First-principles data

compound	space group	case	theory	remark	E_vac − EF [eV]	observed
Co4Ni	-	(110) film, about 8 Å thick ({210} on the underlying cubic axes), with Fe for the outermost Co	DFT (PBEsol)	-	4.14	-
tetragonal MnFe7 (1 0 0)	I4/mmm	5.9 Å film	hybrid DFT (HSE06)	doubtful	4.91	-
monoclinic ZrTiSe2Te2	P2/m	two-dimensional (2D) nanosheet, 2 layers	r2SCAN+SOC	-	5.14	-
monoclinic CoMnS3 (0 1 0)	P21/m	9.8 Å film	DFT-LDA	doubtful	5.33	-
CoNiSi2	P21	(100) surface, 13.2 Å film	DFT (PBEsol)	-	5.03	-
cubic YSn3 (1 1 1)	-	5.4 Å film	DFT (PBEsol)	-	3.89	-
Mg4PdAu2	-	(0001)-cut slab, about 15 Å thick (on the ordered crystal's own axes), with Ag for the outermost Mg	DFT (PBEsol)	-	4.10	-
HP-LaPdSn (10-10)	-	13.1 Å film	DFT (PBEsol)	-	2.82	-
tetragonal CoNi2Zn (1 1 0)	P4/mmm	7.1 Å film	DFT (r2SCAN)	-	4.68	-
cubic Ta3Mo (1 1 0)	Fm-3m	9.2 Å film	DFT (PBEsol)	-	4.75	-
rhombohedral Sr2PdZn (11-20)	R3m	6.6 Å film	DFT (PBEsol)	-	2.98	-
Ni6Zn2Ge	-	(10-10)-cut slab, about 12 Å thick (on the ordered crystal's own axes), with Pd for the outermost Ni	hybrid DFT (HSE06)	-	4.66	-
rhombohedral Ca4RhAu3 (10-10)	R-3m	7.2 Å film	r2SCAN+D3(BJ)+SOC	-	2.88	-
monoclinic HfZr2MoC4 (0 1 0)	C2/m	8.1 Å film	DFT (PBEsol)	-	3.46	-
rhombohedral CoPtNiAl (11-20)	R3m	4.0 Å film	DFT (PBEsol)	-	4.63	-
monoclinic Rb2TaF2Br4 (1 1 0)	C2/m	17.8 Å film	DFT (r2SCAN)	-	3.67	-
rhombohedral SrCa2Zn2Si2 (11-20)	R-3m	10.4 Å film	DFT (r2SCAN)	-	3.30	-
tetragonal Sc4Ge2O (1 0 0)	I4/mmm	4.1 Å film	DFT (r2SCAN)	-	2.98	-
TaW2SnS8	-	neutral S-site vacancy (V_S) (next to 1 Ta and 2 W) in a sheet, 36-atom cell	optPBE-vdW	-	5.99	-
monoclinic SnSi6C (0 1 0)	Cm	9.1 Å film	rev-vdW-DF2	-	4.84	-
rhombohedral In2CoNiSb2 (11-20)	R3m	4.3 Å film	HSE12	-	4.36	-
monoclinic Ca2Pt2In (1 0 0)	C2/c	9.7 Å film	r2SCAN+SOC	-	3.27	-
Ag (3 1 1)	-	7.3 Å film	PBEsol+D3(BJ)	-	4.32	Ag (Fm-3m): work function 4.64 eV
monoclinic Ir3Se2Te4 (1 1 0)	C2/m	3.9 Å film	DFT (r2SCAN)	-	4.79	-